Simulation summary

Within HISS+SOC, V$_3$WRh$_8$ [C2/m] (remark: doubtful: it includes the strain energy of another functional's geometry) is found to have a mixing enthalpy with respect to I4/mmm WRh$_2$ and I4/mmm VRh$_2$ of -11.62 meV atom⁻¹.